First-principles data

* rutile-phase TiO2, (001) film strained 25% of the way to the lattice of RhO2, space group P42/mnm, the ideal rutile cell's axes a ≤ b: PBEsol (remark: the same calculation in PBEsol on the r2SCAN+rVV10 structure missed its lab check) aa component of the electronic dielectric tensor 7.42, high-frequency dielectric constant along b 7.42, ε∞ (E ∥ c) 8.81
* RP-type layered perovskite Ca2TiO4, stress-free, space group Pbca, the ideal Ruddlesden-Popper cell's axes a ≤ b: PBEsol on r2SCAN+rVV10 geometries (remark: this method missed its lab check) aa component of the electronic dielectric tensor 5.15, high-frequency dielectric constant along b 5.15, ε∞ (E ∥ c) 4.84
* anatase modification of TiO2, (001) film strained 50% of the way to the lattice of CaRuO3, space group I41/amd, the ideal anatase cell's axes a ≤ b: LDA (remark: the same calculation in PBEsol on the r2SCAN+rVV10 structure missed its lab check) aa component of the electronic dielectric tensor 6.91, high-frequency dielectric constant along b 6.91, ε∞ (E ∥ c) 6.31
* periodic (110) heterostructure of alternating SrTiO3 and LaAlO3 perovskite layers, 1 and 1 cation planes in turn, stress-free, space group Pmma, pseudocubic axes a ≤ b: LDA (remark: the same calculation in PBEsol on the r2SCAN+rVV10 structure missed its lab check; its symmetry isn't settled) aa component of the electronic dielectric tensor 5.23, high-frequency dielectric constant along b 5.23, ε∞ (E ∥ c) 5.34
* perovskite SrTiO3 with 2 substitutional La_Sr and 1 V_Sr in 4 formula units, lowest arrangement found, stress-free, space group Amm2, pseudocubic axes a ≤ b ≤ c: r2SCAN+rVV10 (remark: not checked against measurements; from finite fields, so perhaps 2-3% low) aa component of the electronic dielectric tensor 5.69, high-frequency dielectric constant along b 5.69, ε∞ (E ∥ c) 5.64
* anatase-phase TiO2 with 1 Y substituted for Ti and 1 Li inserted interstitially in a cell of 8 formula units, lowest arrangement found, stress-free, space group P1, the ideal anatase cell's axes a ≤ b: PBEsol on r2SCAN+rVV10 geometries (remark: this method missed its lab check; functionals give different space groups) aa component of the electronic dielectric tensor 6.05, high-frequency dielectric constant along b 6.00, ε∞ (E ∥ c) 5.51
* LaLuO3 perovskite, (001) film at +1% biaxial strain, space group P21/m, pseudocubic axes a ≤ b: PBEsol (remark: the same calculation in PBEsol on the r2SCAN+rVV10 structure missed its lab check) aa component of the electronic dielectric tensor 4.71, high-frequency dielectric constant along b 4.49, ε∞ (E ∥ c) 4.69
* SrTiO3 perovskite, (110) film clamped to the lattice of SrMoO3, space group P1, pseudocubic axes a ≤ b: PBEsol (remark: the same calculation in PBEsol on the r2SCAN+rVV10 structure missed its lab check) aa component of the electronic dielectric tensor 6.02, high-frequency dielectric constant along b 5.98, ε∞ (E ∥ c) 5.87